Compound  Case  Method  Remark  ΔE_uptake of the ligand [eV]
ZrF₄ in amorphous form  reaction Zr* + CO(g) → Zr(CO)* at a top Zr atom (originally bonded to 6 F), lateral cell area of 1.39 nm²  HSE06-D3(BJ)//r²SCAN+rVV10  not checked against measurements; one site of one small amorphous model  -0.29
α-AlF₃(01-12) at the hexacoordinated surface site  reaction Al(CH3)2* + F* + CH4(g) → Al(CH3)3* + HF(g) at a top Al atom (originally bonded to 6 F), lateral cell area of 1.92 nm²  r²SCAN+rVV10  not checked against measurements  2.79
MgF₂(110)  reaction Mg(NH2)* + F* + NH3(g) → Mg(NH2)2* + HF(g) at a top Mg atom (originally bonded to 5 F), lateral cell area of 1.58 nm²  r²SCAN+rVV10  not checked against measurements; a state may be metastable  1.83
fluorinated (111) facet of bixbyite Y₂O₃ carrying 3.1 F per square nanometre  reaction Y(NMe2)* + F* + Ga(NMe2)3(g) → Y(NMe2)2* + GaF(NMe2)2(g) at a top Y atom (originally bonded to 3 O and 3 F), lateral cell area of 1.94 nm²  r²SCAN+rVV10  not checked against measurements; a state may be metastable  1.38
MnCl₂(10-14)  reaction Mn(acnac)* + Cl* + Hacnac(g) → Mn(acnac)2* + HCl(g) (acnac = 4-iminopent-2-en-2-olate) at a top Mn atom (originally bonded to 5 Cl), lateral cell area of 1.58 nm²  r²SCAN+rVV10  not checked against measurements  0.35
chlorinated m-HfO₂(-111), Cl areal density 9.2 × 10¹⁴ cm⁻²  reaction Hf* + CNCH3(g) → Hf(CNCH3)* at a top Hf atom (originally bonded to 4 O and 3 Cl), lateral cell area of 1.31 nm²  RPBE//r²SCAN+rVV10  not checked against measurements; includes the strain of a crowded layer; may include a rearrangement of the surface  -2.61
LaF₃(0001)  reaction La(CF3COO)* + F* + CF3COOH(g) → La(CF3COO)2* + HF(g) at a top La atom (originally bonded to 9 F), lateral cell area of 1.33 nm²  HSE06-D3(BJ)//r²SCAN+rVV10  not checked against measurements  -0.36
BaF2(111)  reaction Ba* + NH3(g) → Ba(NH3)* at a top Ba atom (originally bonded to 7 F), 1.48 nm² cell  ωB97M-V//r²SCAN+rVV10  not checked against measurements  -0.46
fluorinated (-111) surface of monoclinic HfO₂ with 18.3 F atoms per nm²  reaction Hf(C2H5)3* + F* + Zn(C2H5)2(g) → Hf(C2H5)4* + ZnF(C2H5)(g) at a top Hf atom (originally bonded to 6 F; already out on the surface, 6.3 Å from its lattice site), reconstructed surface, 1.31 nm² cell  r²SCAN+rVV10  not checked against measurements; includes a rearrangement of the surface; the surface has many rebuilt forms, and lower ones may exist; the surface is metastable, as it has a lower form  1.93
InF₃(01-12)  reaction In* + THF(g) → In(THF)* at a top In atom (originally bonded to 6 F), lateral cell area of 1.17 nm²  rev-vdW-DF2//r²SCAN+rVV10  not checked against measurements  -0.95
CdF₂(111)  reaction Cd* + F* + H(Me2amd)(g) → Cd(Me2amd)* + HF(g) (Me2amd = N,N'-dimethylacetamidinate) at a top Cd atom (originally bonded to 7 F), lateral cell area of 1.50 nm²  ωB97M-V//r²SCAN+rVV10  not checked against measurements; a state may be metastable  0.19
clean CoO(100)  reaction CoCl2* + NH3(g) → CoCl2(NH3)* at a top Co atom (originally bonded to 5 O), lateral cell area of 1.42 nm²  HSE06-D3(BJ)//r²SCAN+rVV10  not checked against measurements  -0.77
HfF4(100) with one added HfF4 unit  reaction Hf(C2H5)3* + F* + Zn(C2H5)2(g) → Hf(C2H5)4* + ZnF(C2H5)(g) at the added Hf atom (originally bonded to 6 F), 1.52 nm² cell  ωB97M-V//r²SCAN+rVV10  not checked against measurements  1.81
HfOF₂ in amorphous form  reaction Hf(NH3)* + NH3(g) → Hf(NH3)2* at a top Hf atom (originally bonded to 6 F), lateral cell area of 1.39 nm²  RPBE//r²SCAN+rVV10  not checked against measurements; a state may be metastable; one site of one small amorphous model  -0.43
fluorinated α-Al₂O₃(0001) with 10.2×10¹⁴ F/cm²  reaction AlBr2* + F* + SiBr4(g) → AlBr3* + SiFBr3(g) at a top Al atom (originally bonded to 3 F and 3 O), reconstructed surface, 1.37 nm² cell  HSE06-D3(BJ)//r²SCAN+rVV10  not checked against measurements; a state may be metastable; the surface has many rebuilt forms, and lower ones may exist  0.04
sixfold-coordinated site on ScF₃(100)  reaction Sc* + F* + Si(CH3)3(OCH3)(g) → Sc(OCH3)* + SiF(CH3)3(g) at a top Sc atom (originally bonded to 6 F), lateral cell area of 1.62 nm²  RPBE//r²SCAN+rVV10  not checked against measurements  0.05
CrF3(01-12) at its fivefold site  reaction Cr(hfac)2* + F* + Hhfac(g) → Cr(hfac)3* + HF(g) at a top Cr atom (originally bonded to 5 F), 1.27 nm² cell  rev-vdW-DF2//r²SCAN+rVV10  not checked against measurements; a state may be metastable; crowded by its periodic images; its electronic state is in doubt  1.36
bare MgO(100)  reaction Mg(SCH3)* + CH3SH(g) → Mg(SCH3)2* + H* (on O) at a top Mg atom (originally bonded to 5 O), 1.41 nm² cell  HSE06-D3(BJ)//r²SCAN+rVV10  not checked against measurements; a state may be metastable  -0.41
fluorinated rutile SnO₂(110) (9.3 F/nm²)  reaction Sn* + PMe3(g) → Sn(PMe3)* at a top Sn atom (originally bonded to 5 O and 1 F), lateral cell area of 1.29 nm²  rev-vdW-DF2//r²SCAN+rVV10  not checked against measurements; a state may be metastable; sensitive to the slab's thickness  -0.39
HfF₄ in amorphous form  reaction Hf(Me2amd)2* + F* + H(Me2amd)(g) → Hf(Me2amd)3* + HF(g) (Me2amd = N,N'-dimethylacetamidinate) at a top Hf atom (originally bonded to 6 F), lateral cell area of 1.39 nm²  RPBE//r²SCAN+rVV10  not checked against measurements; a state may be metastable; one site of one small amorphous model  0.67
NiF₂(110)  reaction NiH* + F* + SiH4(g) → NiH2* + SiH3F(g) at a top Ni atom (originally bonded to 5 F), lateral cell area of 1.20 nm²  rev-vdW-DF2//r²SCAN+rVV10  not checked against measurements; its electronic state is in doubt  -0.29
sixfold-coordinated site on GaF₃(01-12)  reaction Ga(acac)2* + F* + Hacac(g) → Ga(acac)3* + HF(g) at a top Ga atom (originally bonded to 6 F), lateral cell area of 2.01 nm²  ωB97M-V//r²SCAN+rVV10  not checked against measurements; a state may be metastable  1.12
SrF₂(111)  reaction Sr* + F* + iPrOH(g) → Sr(OiPr)* + HF(g) at a top Sr atom (originally bonded to 7 F), lateral cell area of 1.29 nm²  rev-vdW-DF2//r²SCAN+rVV10  not checked against measurements  0.70
fluorinated bixbyite In2O3(111), with 3.4 F per nm²  reaction In(CH3COO)2* + F* + CH3COOH(g) → In(CH3COO)3* + HF(g) at a top In atom (originally bonded to 3 O and 3 F), 1.78 nm² cell  HSE06-D3(BJ)//r²SCAN+rVV10  not checked against measurements; a state may be metastable  -0.19